Calculated properties

With GFN1-xTB (tight binding), we obtain for Ga4NPAs2 in Amm2, No. 38 (Imm2 site ordering, fraction of unlike pairs = 50%) a ΔE relative to the Amm2 configuration of -0.002 meV atom⁻¹.

With PET-OMat-S (machine-learned potential), we obtain for Ta3CN2 in Ima2, No. 46 a ΔE relative to the Amm2 configuration of -1.884 meV atom⁻¹.

Calculations on ZrWO5 in C2 (C2 order) with PBE0 (remark: doubtful: it includes the strain energy of another functional's geometry) yield a ΔE relative to the Amm2 configuration of -74.90 meV atom⁻¹.

With r2SCAN, we obtain for ordered Hf0.5Zr0.5ReSi in P-62m, No. 189 (remark: doubtful: it includes the strain energy of another functional's geometry) a ΔE relative to the Amm2 configuration of -0.886 meV atom⁻¹.